compound	case	theory	remark	result
free-standing HfO2 slab (parent phase: monoclinic P21/c, orientation: (111), cation layers: 6)	bare slab, 2 Al_Hf + 1 V_O per 49 Å² cell, Al in the topmost cation layer	one-shot HSE06 on r2SCAN+rVV10 orbitals and geometries	not checked against measurements	solution energy relative to corundum and monoclinic HfO2 0.570 eV per Al
unsupported (001) nanosheet comprising 6 cationic layers of orthorhombic Pca21-ZrO2	c-polar, 1×2 cell, 2 OH⁻ on the +P face and 2 H⁺ on the −P face, 1 Al-for-Zr and 1 F-for-O per 53 Å² cell, dopants in the surface cation layer at the +P end	r2SCAN+rVV10	not checked against measurements	solution energy per Al, taking up corundum and HF and giving off monoclinic ZrO2 and H2O -1.261 eV per Al